Computed values

When LaHgBiO in P4/nmm is calculated with HSE, the volume is 24.1 A^3/atom.
When MgAl<sub>2</sub>TiO<sub>6</sub> in R3 (-3.6% axial strain along [0001] at fixed cross-section) is calculated with DD-RSH-CAM, the computed minimum direct band gap is 7.144 eV.
When Ba4O3F2 in C2/m is calculated with r²SCAN, the formation energy from the elements is -3.18 eV/atom.
When lithium nitride in Pm-3m ([001] axis strained uniaxially by +1%) is calculated with DD-r²SCANH, the computed band gap is 2.23 eV. Experimentally, unstrained Li3N (P6/mmm) has a band gap of 2.2 eV (300 K).